crystal; space group; case; functional; remark; result
Zr segregant at the Ta-terminated Mo(110)/WC-type TaN(0001) coincidence interface; -; solute coverage 1 atom per 1.05 nm², 15:14 coincidence cell, 0.4° rotation, TaN strained 1.4% and -0.7%; RPBE; "the same calculation in r2SCAN missed its lab check; an idealized interface, with no sites tried inside the TaN"; solute-induced change in the work of separation per solute atom in the Rice-Wang model, solute on the TaN side after fracture (negative = embrittling) -0.05 eV
C; Fd-3m; Ge on C's site next to interstitial C, charge -1, spin 1/2, about Cs symmetry, nucleus: C with 3 C at 1.40 to 1.44 Å and 1 Ge at 1.81 Å, 1.4 Å from the atom with the most spin; HSE; -; "smallest-magnitude principal value of the ¹³C hyperfine tensor -26.4 MHz; A(¹³C) principal value (second largest in magnitude) -26.6 MHz; largest-magnitude principal value of the ¹³C hyperfine tensor -30.7 MHz; part of the ¹³C hyperfine constant a_iso due to core-electron spin polarization 3.39 MHz"
first intermediate (INT1) in the aqueous reaction of H3PO4 with SiF3-NHSiH3 (silicon nitride cluster model, Si-N scission); -; "1 further explicit water, etchant at 1 mol/L, associative path; at this point: adduct"; B3LYP-D4/C-PCM; -; "Si–N distance to the leaving group 1.700 Å; d(Si–O) of the new bond 1.869 Å; angle between the newly formed bond and the leaving-group bond 88 °"
monoclinic ZrO2; -; Y_{Zr}–Nb_{Zr} center, charge -1, spin 1/2, about C1 symmetry, nucleus: O with 3 Zr at 2.12 to 2.29 Å and 1 Nb at 2.20 Å, 2.2 Å from the atom with the most spin; HSE; -; "smallest-magnitude principal value of the ¹⁷O hyperfine tensor 3.03 MHz; ¹⁷O principal hyperfine coupling constant (middle by magnitude) 4.65 MHz; principal component of A(¹⁷O) with the largest absolute value -6.06 MHz; A_iso^core(¹⁷O) 1.20 MHz"
reaction Rh(EtCp)(chd)* → Rh(cyclo[CH2CHCHCHCHCH])(EtCp)* + H* on Rh(111) precovered with 1.3 (EtCp) per nm²; -; 1.57 nm² cell, chd: 1,3-cyclohexadiene; harmonic transition-state theory on optB88-vdW//rev-vdW-DF2; "the same calculation in rev-vdW-DF2 missed its lab check on clean surfaces' barriers; may be too fast, as any rise to the separated fragments isn't counted"; "log10 of the forward rate constant in s⁻¹ at 200 °C 6.0; log10 of the forward rate constant in s⁻¹ at 300 °C 7.1; log10 of the forward rate constant in s⁻¹ at 400 °C 7.9"
Si2H6* → SiH3SiH2* + H* on the Ni-terminated (100) surface of δ-Ni2Si (b < a < c setting) with 5.7 CO/nm² preadsorbed; -; A = 1.05 nm²; RPBE//rev-vdW-DF2; -; "ETS relative to the gas-phase reactant 0.07 eV; ΔETS relative to the clean surface (gas-phase reference for both) 2.09 eV"
gaseous SiH3(dmae); -; name: (2-dimethylaminoethoxy)silane; binary-encounter-Bethe (BEB) theory on G0W0 levels//ωB97X-D3(BJ); not checked against measurements; "k_ion (Maxwellian electrons, kBT = 2 eV) 4.2e-16 m³/s; k_ion (Maxwellian electrons, kBT = 3 eV) 3.5e-15 m³/s; k_ion (Maxwellian electrons, kBT = 5 eV) 2.4e-14 m³/s; k_ion (Maxwellian electrons, kBT = 10 eV) 1.3e-13 m³/s"
Cl substituting for Co at the coincidence interface of Si-terminated CoSi2(111) with bcc Ta(110); -; on the Co site 0.4 Å from the interface, 1 solute atom per 1.22 nm², 5:8 surface cell match, 24.7° rotation, Ta strained by 0.5% and -1.5%; r²SCAN; "not checked against measurements; an idealized interface, with no sites tried inside the Ta; the solute relaxes over 1 Å off that site"; E_seg relative to a substitutional site in bulk CoSi2 (negative if bound) 0.32 eV
α-cristobalite SiO2 cut along the (101) plane and hydroxylated to 4.9 Q³ Si–OH groups per nm²; -; "etch step (*NH)2(*O)SiF + HF(g) + HF(g) → (*NH)2SiF2 + *OH + HF(g) (HF breaking the Si-O back bond, with a second HF as the proton's relay; NH in place of two of the site's O neighbours), in-plane cell area of 1.63 nm²"; rev-vdW-DF2//r2SCAN+rVV10; "r2SCAN+rVV10 missed its lab check on barriers; a higher saddle may lie on the way; the saddle covers only a later part of the step; the saddle covers only part of the step"; reverse barrier from the adsorbed products 1.04 eV
Ta5N6; P63/mcm; point defect Sn_{N}; r²SCAN; -; "partial charge on tin from Bader analysis 1.18 e; μ(Sn) 0 μB; defect relaxation volume 9.6 Å^3; shortest Sn-N interatomic distance 2.22 Å; shortest Sn-Ta interatomic distance 2.74 Å"
bare C54-TiSi2(001); -; "surface Ti atom (bonded to H and 7 Si, and to Si of the adsorbate; level with the adsorbate-free surface's top heavy atom) beside intact adsorbed SiH2(NHtBu)2, coverage 0.64 per nm²"; r2SCAN ΔSCF on r2SCAN+rVV10 geometries; "its lab check passed, but had no case like this; the thin slab distorts; the surface is metastable, as it has a lower form; its calibration, in a metal, may not carry over; at best metastable, as a reacted form is lower"; Ti 2p3/2 core-level binding energy relative to EF (calibrated against one experimental peak) 453.84 eV
amorphous phase of In-Ga-Zn-O with 4:1:1 cation stoichiometry; -; pristine, quenched model 7; LAK ΔSCF on r2SCAN geometries; "such values missed their lab check; a learned potential made the glass"; "shift in mean XPS binding energy difference (O 1s − In 3d), referenced to crystalline In2O3 -0.02 eV; Δ[EB(O 1s) − EB(Ga 2p)] (mean binding energies, relative to crystalline β-Ga2O3) -0.53 eV; shift in mean XPS binding energy difference (O 1s − Zn 2p), referenced to crystalline ZnO -0.44 eV"